Calculated properties

[r2SCAN shifted to the HSE06 gap] rhombohedral KBrO3 (space group R3m, #160): static index of refraction (electronic only) = 1.74, high-frequency dielectric constant ε∞ = 3.03, 589 nm refractive index = 1.77, double refraction at long wavelengths = 0.214, birefringence Δn at 589 nm = 0.231, Abbe number (νd) = 34; vs expt.: refractive index 1.54 (rhombohedral, single crystal, at 589 nm, along c)
[hybrid DFT (HSE06)] monoclinic LiTlHgTe2 (space group C2/m, #12): calculated minimum direct band gap = 1.48 eV, calculated electronic band gap Eg with SOC included = 1.17 eV, calculated min. direct gap (incl. SOC) = 1.30 eV
[r2SCAN+rVV10 shifted to the HSE06 gap] rhombohedral LiInSn2Cl6 (space group R3, #146): ordinary refractive index at 589 nm = 2.18, refractive index along the c axis at 589 nm = 2.21
[r2SCAN + spin-orbit coupling] trigonal Ca5O4(OH)2 (space group P-3m1, #164): bandgap (r2SCAN, SOC included) = 4.50 eV
[r2SCAN shifted to the HSE06 gap + spin-orbit coupling] RbICl6 (space group C2/c): refractive index for 589 nm light polarised parallel to the b-axis = 2.51, refractive index n for 589 nm light polarised at 31° to the c axis = 2.54, index of refraction at 589 nm along a principal axis tilted 42° from a = 2.59
[DFT (r2SCAN)] monoclinic Gd5O4(TeO3)2I3 (space group C2/m, #12), Gd-155 Moessbauer spectrometry: average isomer shift relative to the SmPd3 source = 0.55 mm/s
[DFT (r2SCAN)] monoclinic Sr3La2PuN6 (space group C2/m, #12): electron DOS effective mass = 2.5 m0, Nc at 300 K = 1e+20 cm⁻³, splitting between the lowest CB and the next like-spin CB = 0.02 eV, energy of the opposite-spin conduction band minimum above the CBM = 0.38 eV, hole effective mass = 1.2 m0, valence band DOS mass = 1.1 m0
[DFT (r2SCAN)] Ca2MgIn6 (space group P6/mmm): ρλ figure of merit along the worst transport axis = 16.1 ×10⁻¹⁶ Ω m²
[r2SCAN+rVV10] Cs2LiCmAt6 (space group Fm-3m): volume per atom = 46.2 Å³ per atom
[r2SCAN+rVV10] monoclinic K2LiUSe4 (space group P2/m, #10): formation enthalpy = -1.45 eV atom⁻¹
[DFT (r2SCAN)] rhombohedral SrNiCuSi (space group R3m, #160) (remark: metallic, and in good metals electrons carry most of the heat): κe (Wiedemann–Franz, 300 K) = 61 W m⁻¹ K⁻¹, K/μ = 2.13, speed of sound (longitudinal) = 4.96 km/s, shear sound velocity = 2.66 km/s, vm = 2.97 km/s, characteristic Debye temperature Θ = 333 K, κL,min = 0.81 W m⁻¹ K⁻¹
[DFT (r2SCAN)] orthorhombic CaLaAuSi3 (space group Fmmm, #69): formation enthalpy = -0.80 eV atom⁻¹
[r2SCAN+rVV10] monoclinic C14H13NO4S (space group P21, #4): minimum hydrogen–oxygen bond distance d_min = 0.99 Å, minimum hydrogen–nitrogen bond distance d_min = 1.02 Å, minimum carbon–hydrogen bond distance d_min = 1.08 Å, minimum carbon–oxygen bond distance d_min = 1.21 Å, shortest C–C distance = 1.39 Å, minimum oxygen–sulfur bond distance d_min = 1.44 Å
[DFT (r2SCAN)] orthorhombic Rh2IrPt2 (space group Immm, #71): imaginary part of the interband dielectric function at 0.5 eV = 296, imaginary part of the interband dielectric function at 0.75 eV = 126, imaginary part of the interband dielectric function at 1 eV = 70, imaginary part of the interband dielectric function at 1.25 eV = 49, imaginary part of the interband dielectric function at 1.5 eV = 39, imaginary part of the interband dielectric function at 2 eV = 28
[DFT (r2SCAN)] NaYbAs2O7 (space group C2): hole effective mass along the b axis = 8.2 m0, hole mass along an axis tilted 6° from [101] = 11 m0, effective mass of holes at 20° to the c-axis = 27 m0
[hybrid DFT (HSE06)] triclinic CsAg2MoBr8 (space group P-1, #2): calculated minimum direct band gap = 0.44 eV
[r2SCAN+rVV10] monoclinic Y4RhTe2S (space group P2/m, #10): density of states at the Fermi energy = 0.56 per eV per atom
[DFT (r2SCAN)] ZnGaAl4 (space group Cmcm): imaginary part of the interband dielectric function at 0.5 eV = 216, imaginary part of the interband dielectric function at 0.75 eV = 126, imaginary part of the interband dielectric function at 1 eV = 86, imaginary part of the interband dielectric function at 1.25 eV = 59, imaginary part of the interband dielectric function at 1.5 eV = 42, imaginary part of the interband dielectric function at 2 eV = 25
[DFT (r2SCAN)] Sc6SiP2Te3 (space group C2/m): occupation n_5s per Te atom = 1.7, centroid of the occupied Te 5s PDOS (EF = 0) = -12.19 eV, occupation n_5p per Te atom = 4.7, centroid of the occupied Te 5p PDOS (EF = 0) = -3.79 eV
[DFT (r2SCAN)] PbFCl-type EuOCl (space group P4/nmm): minimum europium–oxygen bond distance d_min = 2.30 Å, minimum europium–chlorine bond distance d_min = 3.08 Å
[DFT (r2SCAN)] trigonal Ba3InHf2O9 (space group P-3m1, #164): net magnetization = 0.052 T, spin polarisation P(EF) = -94 %
[r2SCAN+U] CoSnF4 (space group P-1): band-gap shift per unit pressure = -79.9 meV/GPa, calculated derivative of the band gap with respect to ln V = 2.44 eV, calculated volume deformation potential of the minimum direct band gap = 2.53 eV, logarithmic derivative of the magnetic moment with respect to volume = 0.04, bulk modulus = 30.6 GPa
[DFT (r2SCAN)] monoclinic Mg4AgGa (space group C2/m, #12): shear modulus μ = 19.8 GPa, elastic modulus = 52.6 GPa, Poisson's coefficient ν = 0.33, mass per unit volume = 3.84 g/cc, bulk modulus = 50.7 GPa, universal anisotropy index A^U = 5.6
[DFT (r2SCAN)] triclinic AgSiF6 (space group P-1, #2): electron band mass = 18.00 m0